DFT results

With DFT-PBEsol, we obtain for a sheet of WMoTe4 an ionization potential of 4.8 eV.
With DFT-HSE06, we obtain for the (11-20) surface of delafossite AgRhO2 in R-3m (6.2 Å film) a computed direct band gap of 1.519 eV.
With PBE+rVV10L, we obtain for the (101̄0) 2H-AlN surface (8.1 Å thin film) (remark: doubtful: it includes the strain energy of another functional's geometry) a specific surface energy of 2.3 J m-2.
Calculations on a two-dimensional structure of 1T-SnSe₂ in P3̄m1, trigonal (3L) with HSE06@PBE yield an electron affinity χ of 5.1 eV. In experiments on SnSe2 (P-3m1), the electron affinity is 5.18 eV (n-type).